SrSn2Te3 (Pmc21); r2SCAN+rVV10; m_h* (∥ c): 0.32 mₑ; effective hole mass parallel to b: 0.57 mₑ; hole mass along the a-axis: 1.4 mₑ
cesium terbium magnesium telluride CsTbMgTe3 (#63); r2SCAN+rVV10 (remark: 4f levels left out); hull distance: 0.0 meV atom⁻¹; density ρ: 5.21 g/cm3; formation enthalpy with spin-orbit coupling: -1.456 eV atom⁻¹
intermetallic TaMnCo (#74); r²SCAN; density ρ: 12.2 g/cm3
FePt6Zn5 (Immm); r²SCAN; shear modulus G: 72.8 GPa; Young's modulus E: 195 GPa; Poisson's ratio ν: 0.34; density ρ: 15.2 g/cm3; bulk modulus under hydrostatic loading: 200 GPa; A^U: 0.69
cesium titanium selenide CsTiSe3 (#2); r2SCAN+rVV10; average electron effective mass: 1.50 mₑ
RbLiNd2Mo4O16 (C2/c); r²SCAN; n(O 2p) per atom summed over filled states: 4.8; VBM-referenced center of mass of the occupied O 2p partial DOS: -2.06 eV
intermetallic Y2PdAu (#38); r²SCAN; volume per atom: 23.1 Å³ per atom
CaMg3GeN4 (Cm); r²SCAN; electron effective mass m_e* along the b direction: 0.21 mₑ; electron effective mass m_e* at 7° from the (001) normal: 0.28 mₑ; effective mass of electrons at an angle of 7° to the crystallographic a axis: 0.38 mₑ
ThB12H12 (#9); r²SCAN; nearest-neighbour B–H distance: 1.19 angstrom; nearest-neighbour Th–H distance: 2.37 angstrom
CaBeF4 (I41/a); r²SCAN; volume per atom: 10.8 Å³ per atom
silver titanium vanadium oxide AgTiVO5 (#15); r²SCAN; density ρ: 4.73 g/cm3
silver chromium sulfide AgCrS2 (#160); r²SCAN; effective mass of electrons in the (001) plane: 0.62 mₑ; electron m* (∥ c): 0.98 mₑ